DFT results

Ge<sub>3</sub>S<sub>2</sub>I<sub>2</sub> in C2/m, monoclinic, free-standing 2D crystal, 2 layers; r2SCAN; calculated minimum vertical band gap 1.234 eV
MgZn<sub>5</sub>S<sub>5</sub>Se in P3m1, trigonal, Bi<sub>Se</sub>, 1 in 4; r2SCAN; substitutional energy 3.3 eV